ScHg2CuSe4 in I-4, lattice fixed to that of CuHg2AlSe4
functional: r2SCAN
mean distance to the nearest neighbour: 2.454 Å
mean distance from the Sc site to its 4 nearest neighbours: 2.544 Å

ZnBeSeTe in Pmm2, uniaxially strained by +1.5% along [001], zero transverse strain
functional: r2SCAN
mean distance to the nearest neighbour: 2.398 Å
shortest distance from Zn to its first shell of neighbours: 2.476 Å
longest distance from Zn to its first shell of neighbours: 2.609 Å

CdTlFI2 in P2_1/m, lattice fixed to that of TlCdFBr2
functional: rVV10
mean distance to the nearest neighbour: 2.566 Å
mean distance from the I site to its first shell of neighbours: 3.005 Å

WSi3C4 in Amm2, -4.5% (001) biaxial strain, out-of-plane dimension fixed
functional: r2SCAN
mean distance to the nearest neighbour: 1.844 Å
shortest distance from Si to its first shell of neighbours: 1.816 Å
longest distance from Si to its first shell of neighbours: 1.899 Å

Li3O in P-31m, lattice fixed to that of Ag3O
functional: r2SCAN
mean distance to the nearest neighbour: 1.903 Å
mean distance from the Li site to its 2 nearest neighbours: 1.903 Å

BeMg2Se3 in Cc, lattice fixed to that of Mg2BeS3
functional: HSE06
mean distance to the nearest neighbour: 2.237 Å
mean distance from the Se site to its first shell of neighbours: 2.144 Å

pyroxene-type GaBiO3, uniaxially strained by +2.4% along [001], zero transverse strain
functional: r2SCAN
mean distance to the nearest neighbour: 1.923 Å
shortest distance from Ga to its first shell of neighbours: 1.856 Å
longest distance from Ga to its first shell of neighbours: 1.872 Å

RbPbI3 in I4/mcm, on the lattice of CsPbI3
functional: HSE06
mean distance to the nearest neighbour: 3.364 Å
mean distance from the Rb site to its 8 nearest neighbours: 4.149 Å

BiIrHf in F-43m, lattice fixed to that of HfCoBi
functional: r2SCAN
mean distance to the nearest neighbour: 2.663 Å
mean distance from the Ir site to its 8 nearest neighbours: 2.663 Å

Zr3Cu4Si2 in P-62m, on the lattice of Zr3Cu4Ge2
functional: r2SCAN
mean distance to the nearest neighbour: 2.525 Å
mean distance from the Si site to its 9 nearest neighbours: 2.677 Å

GaB3N2As2 in Imm2, lattice fixed to that of GaB3N2P2
functional: r²SCAN+D3(BJ)
mean distance to the nearest neighbour: 1.739 Å
mean distance from the As site to its 3 nearest neighbours: 1.898 Å

Mg3BN3 in P4/mmm, +3.6% shear strain between [110] and [001]
functional: r2SCAN
mean distance to the nearest neighbour: 1.750 Å
shortest distance from N to its first shell of neighbours: 1.341 Å
longest distance from N to its first shell of neighbours: 2.176 Å

TiC in Immm, lattice fixed to that of TiB
functional: r2SCAN
mean distance to the nearest neighbour: 2.159 Å
mean distance from the C site to its 2 nearest neighbours: 2.159 Å

Ca2RuIrGaSi in Pmm2, +4.5% shear strain between [010] and [100]
functional: r2SCAN
mean distance to the nearest neighbour: 2.621 Å
shortest distance from Ca to its first shell of neighbours: 2.987 Å
longest distance from Ca to its first shell of neighbours: 3.536 Å

Ta2ScLaO8 in C2, lattice fixed to that of LaLuTa2O8
functional: HSE06
mean distance to the nearest neighbour: 1.974 Å
mean distance from the Sc site to its 8 nearest neighbours: 2.373 Å

HfAlNaO4 in I-4, lattice fixed to that of NaAlVO4
functional: r2SCAN
mean distance to the nearest neighbour: 1.846 Å
mean distance from the Hf site to its 4 nearest neighbours: 1.941 Å

Ge2C3 in I-4m2, lattice fixed to that of Si2C3
functional: r2SCAN
mean distance to the nearest neighbour: 1.813 Å
mean distance from the Ge site to its 4 nearest neighbours: 1.867 Å

rock-salt KCl in Fm-3m, lattice fixed to that of TlCl
functional: PBEsol
mean distance to the nearest neighbour: 3.164 Å
mean distance from the K site to its 6 nearest neighbours: 3.164 Å

AlFeGe in P4/nmm, [110], [001] shear strain component = +2.25%
functional: r2SCAN
mean distance to the nearest neighbour: 2.434 Å
shortest distance from Fe to its first shell of neighbours: 2.419 Å
longest distance from Fe to its first shell of neighbours: 2.796 Å

InSbSSe2 in P3m1, [11-20], [1-100] shear strain component = +1.5%
functional: r²SCAN+D3(BJ)
mean distance to the nearest neighbour: 2.708 Å
shortest distance from In to its first shell of neighbours: 2.645 Å
longest distance from In to its first shell of neighbours: 2.882 Å

RuTiAl in I4mm, +6.75% shear strain between [110] and [001]
functional: r2SCAN
mean distance to the nearest neighbour: 2.526 Å
shortest distance from Ru to its first shell of neighbours: 2.521 Å
longest distance from Ru to its first shell of neighbours: 2.704 Å

SnZn2SiO6 in R3, +3.6% (11-20) biaxial strain, out-of-plane dimension fixed
functional: r2SCAN
mean distance to the nearest neighbour: 1.895 Å
shortest distance from O to its first shell of neighbours: 1.806 Å
longest distance from O to its first shell of neighbours: 2.085 Å

CrSi2 in Fddd, +3% biaxial strain in the (001) plane, other dimensions held
functional: HSE06
mean distance to the nearest neighbour: 2.461 Å
shortest distance from Si to its first shell of neighbours: 2.461 Å
longest distance from Si to its first shell of neighbours: 2.606 Å

LiAuF6 in R-3, lattice fixed to that of AuAgF6
functional: r2SCAN
remark: doubtful: two programs disagree under PBEsol
mean distance to the nearest neighbour: 1.950 Å
mean distance from the Li site to its 6 nearest neighbours: 2.197 Å

InS in R-3m, [11-20], [0001] shear strain component = +4.5%
functional: HSE06+D3
mean distance to the nearest neighbour: 2.516 Å
shortest distance from S to its first shell of neighbours: 2.516 Å
longest distance from S to its first shell of neighbours: 2.518 Å

SnSi3 in R3m, on the lattice of GeSi3
functional: r2SCAN
mean distance to the nearest neighbour: 2.339 Å
mean distance from the Sn site to its 4 nearest neighbours: 2.449 Å

BiHgCsBr3Cl3 in P1
functional: r2SCAN
remark: doubtful: two programs disagree under PBEsol
mean distance to the nearest neighbour: 2.731 Å

MgZn3Te4 in P-42m, on the lattice of MnZn3Te4
functional: PBEsol
mean distance to the nearest neighbour: 2.626 Å
mean distance from the Mg site to its 4 nearest neighbours: 2.721 Å

Rh5Ta3 in Cmmm, +1.6% (001) biaxial strain, out-of-plane dimension fixed
functional: r2SCAN
mean distance to the nearest neighbour: 2.688 Å
shortest distance from Rh to its first shell of neighbours: 2.656 Å
longest distance from Rh to its first shell of neighbours: 2.939 Å

Zr3Zn in Pmmn, lattice fixed to that of MgZr3
functional: r2SCAN
mean distance to the nearest neighbour: 3.104 Å
mean distance from the Zn site to its 12 nearest neighbours: 3.173 Å

Ba2CrTeO6 in Fm-3m
functional: r2SCAN
remark: doubtful: two programs disagree under PBEsol
mean distance to the nearest neighbour: 2.199 Å
mean distance from the Cr site to its 4 nearest neighbours: 2.056 Å

PtB in I4_1/amd, lattice fixed to that of NiB
functional: r2SCAN
mean distance to the nearest neighbour: 1.918 Å
mean distance from the Pt site to its 7 nearest neighbours: 2.155 Å